DFT results

formula & symmetry & case & theory & remark & conduction-band effective mass [m_0] \\
\hline
Ga$_{2}$SeTe$_{2}$ & Imm2 & uniaxial [100] strain of +0.75% & GLLB-SC & - & 0.16 \\
Ag$_{2}$CdBr$_{2}$I$_{2}$ & P1 & - & PBEsol & - & 0.23 \\
NO$_{2}$ & P-1 & P = 6 GPa & rVV10 & doubtful & 1.82 \\
Ca2AlNbO6 & C2/m & - & HSE06 & - & 1.11 \\
GeH3BCl5NSi & P21/m & at 1 GPa & r²SCAN+D3(BJ) & - & 2.32 \\
cristobalite-type GeO$_{2}$ & P4$_{1}$2$_{1}$2 & under uniaxial strain of -2.4% in the [110] direction, other dimensions fixed & PBEsol & - & 0.44 \\
Al$_{2}$TaNbO$_{8}$ & Pnc2 & P = 12 GPa & TPSS & doubtful & 0.99 \\
β-BaHfP$_{2}$O$_{8}$ & - & - & r2SCAN & - & 0.73 \\
gamma-MgH$_{2}$ & Pbcn & uniaxial [010] strain of -0.8% & PBEsol & - & 0.52 \\
high-pressure clinoenstatite (MgSiO$_{3}$) & - & (100) plane strained biaxially by -1% & PBEsol & - & 0.41 \\
Ba$_{2}$PdS & R-3m & - & PBEsol & doubtful & 0.30 \\
Rb2ZnPo2 & Ibam & - & N12 & - & 0.14 \\
beta-BeO & - & under uniaxial strain of -3% in the [100] direction, other dimensions fixed & GLLB-SC & - & 0.61 \\
AlB4N5 & Imm2 & - & GFN1-xTB (tight binding) & - & 1.19 \\
ScGa3Al3Sb7 & R3m & - & vdW-DF2 & doubtful: the gap is so narrow that the bands may be inverted & 0.05 \\
C$_{2}$Cl$_{4}$N$_{3}$P & Cmcm & under uniaxial strain of -3% in the [001] direction, other dimensions fixed & HSE06+D3 & doubtful & 3.62 \\